First-principles data

compound	space group	system	functional	remark	result
dinickel silicide	Pnma	Sᵢ defect, P_H₂S = P_H₂ = 1 bar, solid solution only, compounds not considered	r2SCAN	not checked against measurements; the small cell strains the interstitial, raising its energy	log10 of the solubility in S atoms per host atom (100 °C) -65.7; log10 of the solubility in S atoms per host atom (400 °C) -37.7; log10 of the solubility in S atoms per host atom (800 °C) -24.6
titanium aluminum nitride (TiAlN₂)	I4₁/amd	one Br atom captured by the N monovacancy, Br with 3 Al, 3 Ti, 10 N neighbours, energy includes forming the N vacancy, Br source HBr with H₂ as by-product, removed N to the pure element	r2SCAN+rVV10 on rescaled r2SCAN geometries	not checked against measurements	solution energy (without zero-point energy) 8.45 eV; solution energy (with zero-point energy from r2SCAN) 8.47 eV
carborundum	P6₃mc	N_i at the 90° C-core Shockley partial in the basal plane, 4H polytype, Burgers vector 1/3⟨1-100⟩, line along ⟨11-20⟩, glide plane (0001), core structure: glide set, with the single-period reconstruction, one defect per 12.3 Å of line	HSE06 on r2SCAN geometries	not checked against measurements	transition level above the bulk valence band (0/-1, in the bulk) 1.99 eV
non-crystalline In–Ga–Zn oxide with [In]:[Ga]:[Zn] = 10:1:1	-	O atom (bonded to 2 In and 1 Ga; 3.69 Å from the defect) at an O vacancy (charge +2; the missing O was bonded to 2 In and 1 Ga; nearest metals Ga at 2.1 Å, In at 2.4 Å, In at 2.4 Å, Zn at 2.9 Å and In at 3.5 Å)	HSE06 on r2SCAN geometries	such values missed their lab check; a learned potential made the glass	quadrupole coupling C_Q of ¹⁷O 6.08 MHz
non-crystalline In–Ga–Zn oxide with [In]:[Ga]:[Zn] = 5:1:6	-	O atom (bonded to 3 In and 1 Zn at 1.97 to 2.21 Å), non-defective cell, melt-quench realization 7	LAK on r2SCAN geometries	such values missed their lab check; a learned potential made the glass; the sign means little, as η is near 1	quadrupole coupling C_Q of ¹⁷O -1.60 MHz
zinc-blende GaSb	F-43m	Si on Sb's site next to interstitial H, in its lowest form at each charge	r2SCAN	not checked against measurements	relaxation volume (charge 0) -2.7 Å³; slope of the formation energy with tensile biaxial strain in the (001) plane (charge 0) 10 meV/%; slope of the formation energy with tensile strain under uniaxial stress along [110] (charge 0, minimum over orientations) -4 meV/%; slope of the formation energy with tensile strain under uniaxial stress along [110] (charge 0, maximum over orientations) 15 meV/%
bare W(110)	-	one impact of a neutral 75 eV Ar atom, incident along the normal, aimed at a point 0.1 Å from the middle of the widest gap between the top atoms, on a line that passes 1.57 Å from W at the top and 1.73 Å from W at the top, slab at 0 K	r2SCAN molecular dynamics	not checked against measurements; an atom ended towards the impact's periodic image; a longer run might end differently; one trajectory, not a mean	number of the slab's bonds left broken (between the atoms that remain, after relaxing) 27; number of new bonds in the slab (between the atoms that remain, after relaxing) 22
gas-phase dissociative electron attachment e⁻ + Ti(CH2Ph)Cl3 → Ti(CH2Ph)Cl2⁻ + Cl	-	-	PBE0-D3(BJ)//ωB97X-D3(BJ)	not checked against measurements	thermochemical threshold energy at 0 K 2.40 eV